Calculations on WNbCSn (space group P-3m1) with DFT (PBEsol) yield an elastic stiffness c33 of 306.3 GPa, an elastic stiffness c44 of 83.26 GPa, a Poisson's ratio (Voigt–Reuss–Hill average) of 0.329, a longitudinal sound velocity vl (polycrystalline) of 5.119 km s⁻¹, a vt (polycrystal) of 2.583 km s⁻¹ and a ΘD (elastic) of 349.4 K.

Calculations on C3GeSi (space group #166) with rVV10 yield an elastic stiffness c33 of 494.7 GPa, an elastic stiffness c44 of 131.9 GPa, a Poisson's ratio (Voigt–Reuss–Hill average) of 0.205, a Vickers hardness predicted by an empirical model of 20.93 GPa, a longitudinal sound velocity vl (polycrystalline) of 9.357 km s⁻¹ and a vt (polycrystal) of 5.699 km s⁻¹.

With HSE06 hybrid DFT, we obtain for TaSiP (space group P4/nmm) an elastic stiffness c33 of 466.8 GPa, an elastic stiffness c44 of 111.5 GPa, a Poisson's ratio (Voigt–Reuss–Hill average) of 0.218, a longitudinal sound velocity vl (polycrystalline) of 6.467 km s⁻¹, a vt (polycrystal) of 3.883 km s⁻¹ and a ΘD (elastic) of 519.0 K.

With DFT (PBEsol), we obtain for Al7N2P5 (space group #160) an elastic stiffness c33 of 220.9 GPa, an elastic stiffness c44 of 40.42 GPa, a Poisson's ratio (Voigt–Reuss–Hill average) of 0.305, a Vickers hardness predicted by an empirical model of 6.763 GPa, a longitudinal sound velocity vl (polycrystalline) of 7.934 km s⁻¹ and a vt (polycrystal) of 4.202 km s⁻¹.

With DFT (PBEsol), we obtain for N5Ta2VZr2 (space group #187) an elastic stiffness c33 of 766.4 GPa, an elastic stiffness c44 of 159.9 GPa, a Poisson's ratio (Voigt–Reuss–Hill average) of 0.239, a longitudinal sound velocity vl (polycrystalline) of 7.301 km s⁻¹, a vt (polycrystal) of 4.276 km s⁻¹ and a ΘD (elastic) of 640.0 K.

Calculations on Ag8HfSc (space group #83) with DFT (PBEsol) yield an elastic stiffness c33 of 152.3 GPa, an elastic stiffness c44 of 76.85 GPa, a Poisson's ratio (Voigt–Reuss–Hill average) of 0.334, a longitudinal sound velocity vl (polycrystalline) of 4.198 km s⁻¹, a vt (polycrystal) of 2.099 km s⁻¹ and a ΘD (elastic) of 271.7 K.

With HSE06 hybrid DFT, we obtain for Au3LiLu4 (space group #123) an elastic stiffness c33 of 89.27 GPa, an elastic stiffness c44 of 39.69 GPa, a Poisson's ratio (Voigt–Reuss–Hill average) of 0.269, a longitudinal sound velocity vl (polycrystalline) of 2.997 km s⁻¹, a vt (polycrystal) of 1.685 km s⁻¹ and a ΘD (elastic) of 197.8 K.

Calculations on YHfZr2N (space group P4/mmm) with DFT (PBEsol) yield an elastic stiffness c33 of 203.8 GPa, an elastic stiffness c44 of 75.60 GPa, a ħω_p (directional average) of 4.210 eV, a ħω_p,ab of 4.370 eV, a bare c-axis plasma frequency ωp,c of 3.870 eV and a mean ρ0 × λ over crystal directions of 10.49 10⁻¹⁶ Ω m².

With HSEsol, we obtain for AlAs2B3P2 (space group #156) an elastic stiffness c33 of 363.4 GPa, an elastic stiffness c44 of 72.60 GPa, a Poisson's ratio (Voigt–Reuss–Hill average) of 0.215, a Vickers hardness predicted by an empirical model of 13.58 GPa, a longitudinal sound velocity vl (polycrystalline) of 7.938 km s⁻¹ and a vt (polycrystal) of 4.782 km s⁻¹.

With DFT (PBEsol), we obtain for GeMoPd (space group #189) an elastic stiffness c33 of 266.6 GPa, an elastic stiffness c44 of 100.5 GPa, a Poisson's ratio (Voigt–Reuss–Hill average) of 0.339, a longitudinal sound velocity vl (polycrystalline) of 5.597 km s⁻¹, a vt (polycrystal) of 2.760 km s⁻¹ and a ΘD (elastic) of 375.1 K.

Calculations on Ga5PtZr (space group #123) with DFT (PBEsol) yield an elastic stiffness c33 of 191.0 GPa, an elastic stiffness c44 of 37.29 GPa, a Poisson's ratio (Voigt–Reuss–Hill average) of 0.342, a longitudinal sound velocity vl (polycrystalline) of 4.383 km s⁻¹, a vt (polycrystal) of 2.150 km s⁻¹ and a ΘD (elastic) of 279.1 K.

Calculations on Ge3C (space group P-3m1) with DFT (PBEsol) yield an elastic stiffness c33 of 227.2 GPa, an elastic stiffness c44 of 51.45 GPa, a Poisson's ratio (Voigt–Reuss–Hill average) of 0.276, a Vickers hardness predicted by an empirical model of 7.389 GPa, a longitudinal sound velocity vl (polycrystalline) of 5.307 km s⁻¹ and a vt (polycrystal) of 2.952 km s⁻¹.

With DFT (PBEsol), we obtain for Al2TaW3 (space group #123) an elastic stiffness c33 of 408.2 GPa, an elastic stiffness c44 of 99.75 GPa, a Poisson's ratio (Voigt–Reuss–Hill average) of 0.318, a longitudinal sound velocity vl (polycrystalline) of 4.974 km s⁻¹, a vt (polycrystal) of 2.570 km s⁻¹ and a ΘD (elastic) of 343.2 K.

With DFT (PBEsol), we obtain for ordered Zr2In0.5Al0.5 (space group #187) an elastic stiffness c33 of 207.1 GPa, an elastic stiffness c44 of 52.50 GPa, a ħω_p (directional average) of 3.604 eV, a ħω_p,ab of 2.979 eV, a bare c-axis plasma frequency ωp,c of 4.606 eV and a mean ρ0 × λ over crystal directions of 12.42 10⁻¹⁶ Ω m².

With DFT (PBEsol), we obtain for In2Ga2AlAs5 (space group I-4m2) an elastic stiffness c33 of 95.44 GPa, an elastic stiffness c44 of 44.04 GPa, a Poisson's ratio (Voigt–Reuss–Hill average) of 0.272, a Vickers hardness predicted by an empirical model of 5.187 GPa, a longitudinal sound velocity vl (polycrystalline) of 4.611 km s⁻¹ and a vt (polycrystal) of 2.582 km s⁻¹.

With HSE06 hybrid DFT, we obtain for sodium bismuth fluoride (space group #141) an elastic stiffness c33 of 140.3 GPa, an elastic stiffness c44 of 24.24 GPa, a Poisson's ratio (Voigt–Reuss–Hill average) of 0.327, a longitudinal sound velocity vl (polycrystalline) of 4.026 km s⁻¹, a vt (polycrystal) of 2.041 km s⁻¹ and a ΘD (elastic) of 279.6 K.